{"formula": "Si dangling bond (three C back bonds) near the interface of SiO₂ with the polar faces of 4H-SiC", "case": "0.8 Å into the 4H-SiC from interface 1, the Si face, (0001), of 4H-SiC against SiO2, total charge 0, reaction: Si-Cl + H2O → Si-OH + HCl", "xc": "r2SCAN meta-GGA", "remark": "one path at one site in one model; an end point may not be fully relaxed; the path dips below its end; only H's modes are counted, with one too many at the saddle; not checked against measurements", "zero-point energy of the transition state minus that of the reactant state, with hydrogen [eV]": -0.002, "ZPE correction to the forward barrier (D) [eV]": -0.001, "ΔZPE‡_rev (H) [eV]": 0.103, "zero-point contribution to the barrier of the back reaction with deuterium [eV]": 0.073, "zero-point vibrational energy (ZPVE) correction to the energy of reaction, with H [eV]": -0.105, "difference in zero-point energy between products and reactants, with deuterium [eV]": -0.074}